non-polar orthorhombic (Pbcn) Hf0.5Zr0.5O2 with Co on 3.12% of the cation sites and compensating vacancies on 1.56% of the O sites, stress-free, one quasi-random Zr16Hf15CoO63 cell by HSE06 on r²SCAN+rVV10 geometries (remark: not checked against measurements) → offset of the highest occupied level from that of the polar Pca2_1 phase, aligned at the anions 0.27 eV, ΔE_CBM vs polar Pca21 phase (anion alignment) -0.34 eV
Lu-doped tetragonal (P42/nmc) Hf0.5Zr0.5O2 with Lu on 6.25% of cation sites and compensating vacancies on 1.56% of O sites, cell and ions relaxed to zero stress, single Hf15Zr15Lu2O63 SQS cell by HSE06 on r²SCAN+rVV10 geometries (remark: not checked against measurements) → offset of the highest occupied level from that of the polar Pca2_1 phase, aligned at the anions -0.07 eV, ΔE_CBM vs polar Pca21 phase (anion alignment) 0.75 eV
aluminum and vanadium co-doped tetragonal-phase ZrO2 (P42/nmc), at 9.38% and 9.38% of cation sites, respectively, cell and ions relaxed to zero stress, single Zr26Al3V3O64 SQS cell by HSE06 on r²SCAN+rVV10 geometries (remark: not checked against measurements; the polar phase is strongly distorted; the tetragonal cell is distorted, and is tetragonal only on average) → offset of the highest occupied level from that of the polar Pca2_1 phase, aligned at the anions 0.03 eV, ΔE_CBM vs polar Pca21 phase (anion alignment) 0.47 eV
tetragonal P42/nmc phase of ZrO2 with Y (6.25% of cation sites) and Ge (3.12% of cation sites), charge-balanced by vacancies on 1.56% of the O sublattice, cell and ions relaxed to zero stress, single Zr29Y2GeO63 SQS cell by HSE06 on r²SCAN+rVV10 geometries (remark: not checked against measurements) → offset of the highest occupied level from that of the polar Pca2_1 phase, aligned at the anions -0.18 eV, ΔE_CBM vs polar Pca21 phase (anion alignment) 0.35 eV
tetragonal P42/nmc phase of ZrO2 with Al (3.12% of cation sites) and Ga (3.12% of cation sites), charge-balanced by vacancies on 1.56% of the O sublattice, cell and ions relaxed to zero stress, single Zr30AlGaO63 SQS cell by HSE06 on r²SCAN+rVV10 geometries (remark: not checked against measurements) → offset of the highest occupied level from that of the polar Pca2_1 phase, aligned at the anions -0.14 eV, ΔE_CBM vs polar Pca21 phase (anion alignment) 0.24 eV
monoclinic (P21/c) Hf0.5Zr0.5O2 with Pb on 3.12% of the cation sites and compensating vacancies on 1.56% of the O sites, stress-free, one quasi-random Zr16Hf15PbO63 cell by HSE06 on r²SCAN+rVV10 geometries (remark: not checked against measurements) → offset of the highest occupied level from that of the polar Pca2_1 phase, aligned at the anions 0.11 eV, ΔE_CBM vs polar Pca21 phase (anion alignment) -0.06 eV
monoclinic ZrO2, space group P21/c, with Al on 12.5% and Ta on 12.5% of cation sites, cell and ions relaxed to zero stress, single Zr24Al4Ta4O64 SQS cell by HSE06 on r²SCAN+rVV10 geometries (remark: not checked against measurements) → offset of the highest occupied level from that of the polar Pca2_1 phase, aligned at the anions 0.02 eV, ΔE_CBM vs polar Pca21 phase (anion alignment) -0.26 eV
antipolar orthorhombic (Pbca) HfO2 with Gd on 12.5% of the cation sites and Nb on 12.5% of the cation sites, stress-free, one quasi-random Hf24Gd4Nb4O64 cell by HSE06 on r²SCAN+rVV10 geometries (remark: not checked against measurements; 4f levels left out) → offset of the highest occupied level from that of the polar Pca2_1 phase, aligned at the anions 0.00 eV, ΔE_CBM vs polar Pca21 phase (anion alignment) -0.18 eV
monoclinic HfO2 (space group P21/c) in which strontium substitutes for 6.25% of the cations, filling one by one consecutive cation layers normal to b of the polar phase, and 3.12% of the oxygen sites are left empty to compensate, Hf30Sr2O62 supercell, cell shape and volume relaxed to zero stress by HSE06 on r²SCAN+rVV10 geometries (remark: not checked against measurements) → offset of the highest occupied level from that of the polar Pca2_1 phase, aligned at the anions -0.27 eV, ΔE_CBM vs polar Pca21 phase (anion alignment) 0.51 eV
tetragonal P42/nmc phase of HfO2 with Al (6.25% of cation sites) and Ce (3.12% of cation sites), charge-balanced by vacancies on 1.56% of the O sublattice, cell and ions relaxed to zero stress, single Hf29Al2CeO63 SQS cell by HSE06 on r²SCAN+rVV10 geometries (remark: not checked against measurements; the tetragonal cell is distorted, and is tetragonal only on average) → offset of the highest occupied level from that of the polar Pca2_1 phase, aligned at the anions -0.14 eV, ΔE_CBM vs polar Pca21 phase (anion alignment) 0.40 eV
HfO2:N in the monoclinic P21/c phase, N on 9.38% of the anion sublattice, compensating V_O on 4.69% of sites, Hf32O55N6 supercell, cell shape and volume relaxed to zero stress by HSE06 on r²SCAN+rVV10 geometries (remark: not checked against measurements) → offset of the highest occupied level from that of the polar Pca2_1 phase, aligned at the anions -0.01 eV, ΔE_CBM vs polar Pca21 phase (anion alignment) -0.14 eV
monoclinic ZrO2 (space group P21/c) in which yttrium substitutes for 12.5% of the cations, filling one by one consecutive cation layers normal to b of the polar phase, and 3.12% of the oxygen sites are left empty to compensate, Zr28Y4O62 supercell, cell shape and volume relaxed to zero stress by HSE06 on r²SCAN+rVV10 geometries (remark: not checked against measurements; the polar phase is strongly distorted) → offset of the highest occupied level from that of the polar Pca2_1 phase, aligned at the anions 0.01 eV, ΔE_CBM vs polar Pca21 phase (anion alignment) -0.28 eV
tetragonal (P42/nmc) ZrO2 with Mn on 3.12% of the cation sites and compensating vacancies on 1.56% of the O sites, stress-free, one quasi-random Zr31MnO63 cell by HSE06 on r²SCAN+rVV10 geometries (remark: not checked against measurements) → offset of the highest occupied level from that of the polar Pca2_1 phase, aligned at the anions -0.26 eV, ΔE_CBM vs polar Pca21 phase (anion alignment) 0.39 eV
antipolar orthorhombic (Pbca) HfO2 with Dy on 6.25% of the cation sites and compensating vacancies on 1.56% of the O sites, stress-free, one quasi-random Hf30Dy2O63 cell by HSE06 on r²SCAN+rVV10 geometries (remark: not checked against measurements; 4f levels left out) → offset of the highest occupied level from that of the polar Pca2_1 phase, aligned at the anions -0.12 eV, ΔE_CBM vs polar Pca21 phase (anion alignment) 0.47 eV
antipolar orthorhombic (Pbca) HfO2 with Sc on 6.25% of the cation sites and Nb on 6.25% of the cation sites, stress-free, one quasi-random Hf28Sc2Nb2O64 cell by HSE06 on r²SCAN+rVV10 geometries (remark: not checked against measurements) → offset of the highest occupied level from that of the polar Pca2_1 phase, aligned at the anions -0.13 eV, ΔE_CBM vs polar Pca21 phase (anion alignment) -0.09 eV
antipolar orthorhombic (Pbca) Hf0.5Zr0.5O2 with Ge on 3.12% of the cation sites and uncompensated vacancies on 3.12% of the O sites, stress-free, one quasi-random Zr16Hf15GeO62 cell by HSE06 on r²SCAN+rVV10 geometries (remark: not checked against measurements) → offset of the highest occupied level from that of the polar Pca2_1 phase, aligned at the anions 0.53 eV, ΔE_CBM vs polar Pca21 phase (anion alignment) -0.07 eV
12.5 cat.% Mo-doped tetragonal ZrO2 (P42/nmc) with compensating vacancies on 6.25% of cation sites, cell and ions relaxed to zero stress, single Zr26Mo4O64 SQS cell by HSE06 on r²SCAN+rVV10 geometries (remark: not checked against measurements; the tetragonal cell is distorted, and is tetragonal only on average) → offset of the highest occupied level from that of the polar Pca2_1 phase, aligned at the anions -0.11 eV, ΔE_CBM vs polar Pca21 phase (anion alignment) -0.04 eV
antipolar orthorhombic (Pbca) HfO2 with Be on 6.25% of the cation sites and compensating vacancies on 3.12% of the O sites, stress-free, one quasi-random Hf30Be2O62 cell by HSE06 on r²SCAN+rVV10 geometries (remark: not checked against measurements) → offset of the highest occupied level from that of the polar Pca2_1 phase, aligned at the anions 0.01 eV, ΔE_CBM vs polar Pca21 phase (anion alignment) -0.07 eV
monoclinic (P21/c) HfO2 with Gd on 12.5% and Ti on 6.25% of cation sites and compensating vacancies on 3.12% of O sites, cell and ions relaxed to zero stress, single Hf26Gd4Ti2O62 SQS cell by HSE06 on r²SCAN+rVV10 geometries (remark: not checked against measurements; the polar phase is strongly distorted; 4f levels left out) → offset of the highest occupied level from that of the polar Pca2_1 phase, aligned at the anions 0.03 eV, ΔE_CBM vs polar Pca21 phase (anion alignment) -0.03 eV
Sn-doped m-HfO2 (space group P21/c), 6.25 cat.% Sn, with uncompensated O vacancies at 1.56% of O sites, cell and ions relaxed to zero stress, single Hf30Sn2O63 SQS cell by HSE06 on r²SCAN+rVV10 geometries (remark: not checked against measurements) → offset of the highest occupied level from that of the polar Pca2_1 phase, aligned at the anions 0.04 eV, ΔE_CBM vs polar Pca21 phase (anion alignment) 0.03 eV
non-polar orthorhombic (Pbcn) HfO2 with La on 6.25% of the cation sites and W on 3.12% of the cation sites, stress-free, one quasi-random Hf29La2WO64 cell by HSE06 on r²SCAN+rVV10 geometries (remark: not checked against measurements) → offset of the highest occupied level from that of the polar Pca2_1 phase, aligned at the anions -0.25 eV, ΔE_CBM vs polar Pca21 phase (anion alignment) 0.22 eV
gadolinium and tantalum co-doped tetragonal-phase HfO2 (P42/nmc), at 12.5% and 12.5% of cation sites, respectively, cell and ions relaxed to zero stress, single Hf24Gd4Ta4O64 SQS cell by HSE06 on r²SCAN+rVV10 geometries (remark: not checked against measurements; 4f levels left out) → offset of the highest occupied level from that of the polar Pca2_1 phase, aligned at the anions -0.07 eV, ΔE_CBM vs polar Pca21 phase (anion alignment) 0.13 eV
ZrO2 + 6.25 at.% Co (cation basis), orthorhombic Pbca, antipolar, with 3.12% of O sites empty to balance the dopant charge, cell and ions relaxed to zero stress, single Zr30Co2O62 SQS cell by HSE06 on r²SCAN+rVV10 geometries (remark: not checked against measurements) → offset of the highest occupied level from that of the polar Pca2_1 phase, aligned at the anions -0.12 eV, ΔE_CBM vs polar Pca21 phase (anion alignment) -0.07 eV
non-polar Pbcn phase of HfO2 with 6.25% of the cations replaced by In and 6.25% by Ta, cell and ions relaxed to zero stress, single Hf28In2Ta2O64 SQS cell by HSE06 on r²SCAN+rVV10 geometries (remark: not checked against measurements) → offset of the highest occupied level from that of the polar Pca2_1 phase, aligned at the anions -0.35 eV, ΔE_CBM vs polar Pca21 phase (anion alignment) 0.14 eV
Pb-doped orthorhombic Pbcn HfO2 with 6.25% of cation sites doped and charge-compensating O vacancies on 3.12% of O sites, cell and ions relaxed to zero stress, single Hf30Pb2O62 SQS cell by HSE06 on r²SCAN+rVV10 geometries (remark: not checked against measurements) → offset of the highest occupied level from that of the polar Pca2_1 phase, aligned at the anions -0.23 eV, ΔE_CBM vs polar Pca21 phase (anion alignment) 0.20 eV
monoclinic (P21/c) ZrO2 with Ba on 9.38% of the cation sites and compensating vacancies on 4.69% of the O sites, stress-free, one quasi-random Zr29Ba3O61 cell by HSE06 on r²SCAN+rVV10 geometries (remark: not checked against measurements; the polar phase is strongly distorted) → offset of the highest occupied level from that of the polar Pca2_1 phase, aligned at the anions 0.00 eV, ΔE_CBM vs polar Pca21 phase (anion alignment) -0.12 eV
monoclinic (P21/c) ZrO2 with La on 6.25% of the cation sites and Nb on 6.25% of the cation sites, stress-free, one quasi-random Zr28La2Nb2O64 cell by HSE06 on r²SCAN+rVV10 geometries (remark: not checked against measurements) → offset of the highest occupied level from that of the polar Pca2_1 phase, aligned at the anions -0.02 eV, ΔE_CBM vs polar Pca21 phase (anion alignment) -0.07 eV
monoclinic (P21/c) Hf0.5Zr0.5O2 with Te on 3.12% of the cation sites, stress-free, one quasi-random Zr16Hf15TeO64 cell by HSE06 on r²SCAN+rVV10 geometries (remark: not checked against measurements) → offset of the highest occupied level from that of the polar Pca2_1 phase, aligned at the anions -0.08 eV, ΔE_CBM vs polar Pca21 phase (anion alignment) -0.19 eV
tetragonal (P42/nmc) Hf0.5Zr0.5O2 with Yb on 12.5% of the cation sites and compensating vacancies on 3.12% of the O sites, stress-free, one quasi-random Hf14Zr14Yb4O62 cell by HSE06 on r²SCAN+rVV10 geometries (remark: not checked against measurements; 4f levels left out) → offset of the highest occupied level from that of the polar Pca2_1 phase, aligned at the anions 0.02 eV, ΔE_CBM vs polar Pca21 phase (anion alignment) 0.27 eV
monoclinic (P21/c) ZrO2 with La on 3.12% of the cation sites, Gd on 3.12% of the cation sites and compensating vacancies on 1.56% of the O sites, stress-free, one quasi-random Zr30LaGdO63 cell by HSE06 on r²SCAN+rVV10 geometries (remark: not checked against measurements; 4f levels left out) → offset of the highest occupied level from that of the polar Pca2_1 phase, aligned at the anions 0.00 eV, ΔE_CBM vs polar Pca21 phase (anion alignment) 0.07 eV
Be-doped orthorhombic Pbcn Hf0.5Zr0.5O2 with 3.12% of cation sites doped and charge-compensating O vacancies on 1.56% of O sites, cell and ions relaxed to zero stress, single Zr16Hf15BeO63 SQS cell by HSE06 on r²SCAN+rVV10 geometries (remark: not checked against measurements) → offset of the highest occupied level from that of the polar Pca2_1 phase, aligned at the anions -0.24 eV, ΔE_CBM vs polar Pca21 phase (anion alignment) 0.03 eV
monoclinic (P21/c) HfO2 with Cd on 3.12% of the cation sites and compensating vacancies on 1.56% of the O sites, stress-free, one quasi-random Hf31CdO63 cell by HSE06 on r²SCAN+rVV10 geometries (remark: not checked against measurements) → offset of the highest occupied level from that of the polar Pca2_1 phase, aligned at the anions -0.08 eV, ΔE_CBM vs polar Pca21 phase (anion alignment) 0.36 eV